DFT results

## ScBiSb<sub>2</sub>Se<sub>6</sub>, 2D sheet
HSE06 results
remark: doubtful
electron affinity: 4.38 eV

## Co2MoSi3 (R3m), (11-20) surface, 5.7 Å film
HSEsol results
electron affinity: 4.54 eV